tetragonal Rb₃SiF₇ in P4/mbm, no. 127 / r²SCAN shifted to the HSE06 gap / refractive index perpendicular to the c axis at 589 nm 1.42 / c-axis refractive index at 589 nm 1.43
CaMgNiGe2 in I-4m2 / r²SCAN / elastic modulus c11 127 GPa / elastic modulus c12 43.6 GPa / elastic modulus c13 47.3 GPa / elastic modulus c33 161 GPa / elastic modulus c44 50.7 GPa / elastic modulus c66 42.0 GPa
CaSnGe in Cmcm / r²SCAN / Bader volume averaged over Ca sites 14.8 Å³ / Bader volume averaged over Sn sites 33.1 Å³ / Bader volume averaged over Ge sites 28.6 Å³
monoclinic GdBrCl₂ in C2/m, no. 12 / r²SCAN+rVV10 / electron DOS mass mde 47 m_0 / conduction-band effective DOS at 300 K 8e+21 per cm³ / energy offset of the next same-spin conduction band 0.03 eV / hole effective mass mp* 1.6 m_0 / in-plane hole mass 2.2 m_0 / mh* (DOS) 2.1 m_0